Calculated properties

With transition-state theory on HSE06-D3(BJ)//r2SCAN+rVV10, we obtain for the etch step (*NH)(*O)2SiF + HF(g) + H2O(g) → (*NH)(*O)SiF2 + *OH + H2O(g) (HF breaking the Si-O back bond, with H2O as the proton's relay; NH in place of one of the site's O neighbours) on low-cristobalite SiO2(101) carrying 4.9 single silanol (≡Si–OH) sites per nm² (1.63 nm² surface cell) (remark: r2SCAN+rVV10 missed its lab check on barriers; the products lie above the transition state; this method's largest rise lies between other states) a log10 of the rate constant of crossing the barrier in s⁻¹ (from the adsorbed state, 25 °C) of -12.1, a log10 of the rate constant of crossing the barrier in s⁻¹ (from the adsorbed state, 250 °C) of -2.0 and a log10 of the rate constant of crossing the barrier in s⁻¹ (from the adsorbed state, 600 °C) of 3.4.